formula & system & functional & remark & E$_{sol}$ at the saddle point of the easiest hop, referenced to bulk Ti [eV] \\
\hline
single interstitial Ti atom in a-Ta$_{50}$C$_{25}$N$_{25}$ & largest-void insertion with ionic relaxation, mean of the per-site values & DFT (r2SCAN) & this method missed its lab check; a learned potential made the glass; a lower path may be missing; the glass settled further at some sites; an estimate, as the glass settled further at some sites; single hops understate the barrier to diffusion & 0.89 \\